DFT results

## orthorhombic ordered Hf0.5Ti0.5Si (#65)
PBEsol results
density: 7.478 g/cm³
mean distance to the nearest neighbour: 2.630 Å
lattice constant a: 3.746 Å
lattice constant b: 4.421 Å
lattice constant c: 7.575 Å
mean distance from Si to its 12 nearest neighbours: 2.825 Å

## Cs2CdPbF6 (Fm-3m), 1 + 1 superlattice
PBEsol results
density: 5.829 g/cm³
mean distance to the nearest neighbour: 2.458 Å
lattice constant a: 9.272 Å
mean distance from Pb to its 6 nearest neighbours: 2.405 Å
mean distance from Cd to its 6 nearest neighbours: 2.231 Å

## Pt2SeSTe2 (P3m1), 2 + 2 superlattice
PBE+D3(BJ) results
density: 9.986 g/cm³
mean distance to the nearest neighbour: 2.577 Å
lattice constant a: 3.877 Å
lattice constant c: 19.33 Å
mean distance from Se to its 3 nearest neighbours: 2.576 Å
mean distance from S to its 3 nearest neighbours: 2.511 Å

## hexagonal HfSi2C3 (#186)
r2SCAN results
density: 6.186 g/cm³
mean distance to the nearest neighbour: 1.932 Å
lattice constant a: 3.217 Å
lattice constant c: 16.21 Å
mean distance from Hf to its 4 nearest neighbours: 2.112 Å

## monoclinic Ga3AlP2SbAs (#6), 2 + 2 superlattice
r2SCAN results
density: 4.479 g/cm³
mean distance to the nearest neighbour: 2.417 Å
lattice constant a: 6.933 Å
lattice constant b: 4.006 Å
lattice constant c: 13.21 Å
β of the conventional cell: 90.16 °

## rhombohedral Sb (R-3m)
PBE results
density: 6.343 g/cm³
mean distance to the nearest neighbour: 2.950 Å
lattice constant a: 4.375 Å
lattice constant c: 11.54 Å
mean distance from Sb to its 3 nearest neighbours: 2.950 Å
lab value: density 6.68 g/cm³ (alpha (grey), rhombohedral, 298 K), a = 4.301, c = 11.232 Å (A7, 78 K)

## Cd2BiCl (P-6m2)
PBE results
density: 5.856 g/cm³
mean distance to the nearest neighbour: 2.916 Å
lattice constant a: 5.051 Å
lattice constant c: 6.023 Å
mean distance from Bi to its 4 nearest neighbours: 2.940 Å

## trigonal In3PSb2 (#156)
PBEsol results
density: 5.447 g/cm³
mean distance to the nearest neighbour: 2.682 Å
lattice constant a: 4.459 Å
lattice constant c: 10.96 Å
mean distance from P to its 4 nearest neighbours: 2.638 Å

## trigonal NbWS3Te (#156), 1 + 1 superlattice
rev-vdW-DF2 results
density: 6.843 g/cm³
mean distance to the nearest neighbour: 2.503 Å
lattice constant a: 3.305 Å
lattice constant c: 12.84 Å
mean distance from W to its 6 nearest neighbours: 2.447 Å
mean distance from Nb to its 6 nearest neighbours: 2.622 Å

## tetragonal NiAuMgZn (#123), 1 + 1 superlattice
PBE results
density: 9.453 g/cm³
mean distance to the nearest neighbour: 2.644 Å
lattice constant a: 4.154 Å
lattice constant c: 7.032 Å
mean distance from Zn to its 12 nearest neighbours: 2.735 Å
mean distance from Mg to its 12 nearest neighbours: 2.856 Å

## orthorhombic HfTiTa2N4 (#25), 1 + 1 superlattice
PBE results
density: 12.48 g/cm³
mean distance to the nearest neighbour: 2.196 Å
lattice constant a: 3.011 Å
lattice constant b: 5.475 Å
lattice constant c: 5.202 Å
mean distance from Hf to its 6 nearest neighbours: 2.232 Å

## Ge2SnSiO8 (P1), 1 + 1 superlattice
PBEsol results
density: 3.778 g/cm³
mean distance to the nearest neighbour: 1.719 Å
lattice constant a: 4.970 Å
lattice constant b: 5.038 Å
lattice constant c: 7.374 Å
mean distance from Si to its 4 nearest neighbours: 1.632 Å

## tetragonal BST 50/50 (#123), 1 + 1 superlattice
r2SCAN results
density: 5.589 g/cm³
mean distance to the nearest neighbour: 2.130 Å
lattice constant a: 3.956 Å
lattice constant c: 7.909 Å
mean distance from Ba to its 12 nearest neighbours: 2.827 Å
mean distance from Sr to its 12 nearest neighbours: 2.768 Å

## tetragonal Sc2Ag4MgAl (#123), 1 + 1 superlattice
PBEsol results
density: 6.676 g/cm³
mean distance to the nearest neighbour: 2.836 Å
lattice constant a: 4.615 Å
lattice constant c: 6.687 Å
mean distance from Al to its 8 nearest neighbours: 2.822 Å
mean distance from Mg to its 8 nearest neighbours: 2.878 Å

## SrPdPt (P-4m2), 2 + 2 superlattice
r2SCAN results
density: 10.71 g/cm³
mean distance to the nearest neighbour: 2.924 Å
lattice constant a: 5.547 Å
lattice constant c: 7.846 Å
mean distance from Pt to its 6 nearest neighbours: 2.773 Å
mean distance from Pd to its 6 nearest neighbours: 2.775 Å

## monoclinic In2AlGaN4 (#6), 2 + 2 superlattice
PBEsol results
density: 6.093 g/cm³
mean distance to the nearest neighbour: 1.976 Å
lattice constant a: 5.803 Å
lattice constant b: 3.317 Å
lattice constant c: 10.83 Å
β of the conventional cell: 90.00 °

## chalcopyrite silver aluminium diselenide
PBEsol results
density: 5.048 g/cm³
mean distance to the nearest neighbour: 2.455 Å
lattice constant a: 5.908 Å
lattice constant c: 11.04 Å
mean distance from Se to its 4 nearest neighbours: 2.507 Å
lab value: density 5.07 g/cm³ (chalcopyrite, X-ray), a = 5.968, c = 10.77 Å (chalcopyrite, 298 K)

## orthorhombic In2GaAlP4 (#25)
LDA results
density: 4.205 g/cm³
mean distance to the nearest neighbour: 2.399 Å
lattice constant a: 3.971 Å
lattice constant b: 7.947 Å
lattice constant c: 5.634 Å
mean distance from P to its 4 nearest neighbours: 2.437 Å

## PbZrO3 (P4mm)
PBEsol results
density: 7.977 g/cm³
mean distance to the nearest neighbour: 2.134 Å
lattice constant a: 4.117 Å
lattice constant c: 4.254 Å
mean distance from Zr to its 6 nearest neighbours: 2.099 Å
lab value: PbZrO3 (Pbam): density 8.3 g/cm³

## rhombohedral ordered In0.5Al0.5Sb (#160)
PBE results
density: 4.815 g/cm³
mean distance to the nearest neighbour: 2.740 Å
lattice constant a: 4.545 Å
lattice constant c: 22.28 Å
mean distance from Al to its 4 nearest neighbours: 2.736 Å

## hexagonal Ta4Nb2C3N3 (#189), 1 + 1 superlattice
PBEsol results
density: 12.50 g/cm³
mean distance to the nearest neighbour: 2.225 Å
lattice constant a: 5.155 Å
lattice constant c: 5.704 Å
mean distance from N to its 6 nearest neighbours: 2.242 Å
mean distance from C to its 6 nearest neighbours: 2.224 Å

## tetragonal ordered CdS0.5Se0.5 (#115)
PBEsol results
density: 5.266 g/cm³
mean distance to the nearest neighbour: 2.561 Å
lattice constant a: 4.217 Å
lattice constant c: 5.956 Å
mean distance from Se to its 4 nearest neighbours: 2.624 Å

## orthorhombic Hf2WMoSi4 (#25)
PBEsol results
density: 9.853 g/cm³
mean distance to the nearest neighbour: 2.631 Å
lattice constant a: 3.151 Å
lattice constant b: 8.159 Å
lattice constant c: 4.910 Å
mean distance from Hf to its 12 nearest neighbours: 2.867 Å

## rhombohedral CdZnSSe (#160)
PBE results
density: 4.867 g/cm³
mean distance to the nearest neighbour: 2.481 Å
lattice constant a: 4.089 Å
lattice constant c: 20.42 Å
mean distance from Zn to its 4 nearest neighbours: 2.458 Å